F/Ru(0001) with 7.9 F atoms nm⁻² adsorbed on the originally clean surface, 0.76 nm² cell / rev-vdW-DF2//r2SCAN+rVV10 (remark: r2SCAN+rVV10 missed its lab check on level shifts) / work function (WF): 6.84 eV / work function change relative to the unmodified surface: 1.60 eV